Calculations on TaMoW2B2 [Cmmm] with r2SCAN yield a mean separation ⟨d⟩ between molybdenum and its 15 closest neighbors of 2.801 angstrom. With r2SCAN, we obtain for MoW2Ni3P3 [Amm2] a mean separation ⟨d⟩ between molybdenum and its 15 closest neighbors of 2.763 angstrom.